## gas-phase reaction Si5H12 + HF → Si(SiH3)3F + SiH4
r2SCAN-D4//PBE0-D3(BJ) results
remark: not checked against measurements
ΔrH(298 K): -83.1 kJ/mol

## the gas-phase insertion Ni(tmeda)Cl2 + SiH2 → Ni(SiH2Cl)(tmeda)Cl, tmeda: tetramethylethylenediamine
PBE0-D3(BJ)//ωB97X-D3(BJ) results
remark: the same calculation in ωB97M-V missed its lab check on transition metals' reaction enthalpies
reaction enthalpy ΔH_r (298 K): -220.5 kJ/mol

## the gas-phase reaction In(OiPr)3 → InH(OiPr)2 + Me2CO
PBE0-D3(BJ) results
remark: not checked against measurements
ΔrH(298 K): 72.5 kJ/mol
ΔS of reaction at T = 298 K and p = 1 bar: 209 J/(mol K)

## insertion channel of the gas-phase SiF2 + AlCl3 reaction leading to Al(SiClF2)Cl2
CCSD(T)//ωB97X-D3(BJ) results
reaction enthalpy ΔH_r (298 K): -76.9 kJ/mol

## gas-phase reaction Hf(N(CH3)2)4 → Hf(CH3NCH2)(N(CH3)2)2 + HN(CH3)2
ωB97M-V//PBE0-D3(BJ) results
remark: not checked against measurements
heat of reaction, ΔH, at 298 K: 249.3 kJ/mol

## the gas-phase protolysis TiF4 + HI → TiF3I + HF
CCSD(T)//ωB97X-D3(BJ) results
remark: the same calculation in ωB97M-V missed its lab check on transition metals' reaction enthalpies
reaction enthalpy ΔH_r (298 K): 34.7 kJ/mol

## gas-phase reaction Sr(Me-amd)2 + H2O → Sr(OH)(Me-amd) + HMe-amd, Me-amd: N,N'-dimethylacetamidinato
r2SCAN-D4//PBE0-D3(BJ) results
remark: not checked against measurements
ΔrH(298 K): 31.5 kJ/mol

## bimolecular oxidative-addition reaction between RhH(CO)3(g) and H2O(g) producing RhH2(OH)(CO)3(g)
PW6B95-D3(BJ)//ωB97X-D3(BJ) results
remark: the same calculation in ωB97M-V missed its lab check on transition metals' reaction enthalpies; a species has a lower, rearranged form
reaction enthalpy ΔH_r (298 K): 92.2 kJ/mol

## gas-phase reaction AlH2(OiPr) → AlH + iPrOH
ωB97M-V//PBE0-D3(BJ) results
remark: not checked against measurements
ΔrH(298 K): 248.6 kJ/mol
ΔG_r at 298 K and 1 bar: 207 kJ/mol
ΔG_r at 500 K and 1 bar: 177 kJ/mol
ΔG_r at 700 K and 1 bar: 148 kJ/mol

## gas-phase reaction Ga(iPr)3 + H2O → Ga(iPr)2(OH) + C3H8
ωB97M(2)//PBE0-D3(BJ) results
remark: not checked against measurements
ΔrH(298 K): -98.5 kJ/mol

## gas-phase reaction Ta(CH3)3Cl2 → Ta(CH3)Cl2 + C2H6
rev-vdW-DF2//PBE0-D3(BJ) results
remark: not checked against measurements; a ground state's spin is unsure
heat of reaction, ΔH, at 298 K: 176.0 kJ/mol

## gas-phase reaction SiH3CH3 → CH3 + SiH3
rev-vdW-DF2//PBE0-D3(BJ) results
remark: not checked against measurements
heat of reaction, ΔH, at 298 K: 356.8 kJ/mol